Calculated properties

Compound, Case, Theory, Remark, Result
α-cristobalite SiO2(101) with 4.9 single silanols per nm², "Cl atom (in C2H5Cl3Mo; bonded to Mo; accepting an H bond from O) of the adsorbed product of the step O-MoCl4* + BEt3 → O-MoEtCl3* + BEt2Cl (earlier: MoCl5 binds at O-H and loses Cl as HCl), coverage 0.61 per nm²", r²SCAN+rVV10, the product may have lower forms, "bonded Cl–Mo distance 2.31 Å; H-to-acceptor distance in the hydrogen bond received from oxygen 2.50 Å; height along the surface normal, measured from the adsorbate-free slab's topmost heavy atom 2.3 Å"
clean (110) surface of RuAl, "Cl atom (bonded to Mo) of intact adsorbed MoOCl4, surface coverage 1.00 nm⁻²", r²SCAN+rVV10, "at best metastable, as a reacted form is lower", "bonded Cl–Mo distance 2.30 Å; height along the surface normal, measured from the adsorbate-free slab's topmost heavy atom 4.4 Å"
bare Cu(111) surface, "Cl atom (bonded to Mo, and to 2 Cu of the surface; one of 2 alike) of intact adsorbed MoCl5, surface coverage 1.14 nm⁻²", r²SCAN+rVV10, -, "bonded Cl–Mo distance 2.53 Å; shortest adsorbate–surface Cl–Cu distance 2.42 Å; Cl-Cu bond length to surface (max) 2.45 Å; height along the surface normal, measured from the adsorbate-free slab's topmost heavy atom 2.1 Å"
OH-terminated m-ZrO2(-111) (4.5 bridging OH nm⁻²), "Cl atom (bonded to Mo, and to Zr of the surface; accepting an H bond from O) of intact adsorbed MoO2Cl2, surface coverage 0.75 nm⁻²", r²SCAN+rVV10, a bond of the surface opens, "bonded Cl–Mo distance 2.57 Å; length of the Cl-Zr bond to the substrate 2.89 Å; H-to-acceptor distance in the hydrogen bond received from oxygen 2.45 Å; height along the surface normal, measured from the adsorbate-free slab's topmost heavy atom 1.2 Å"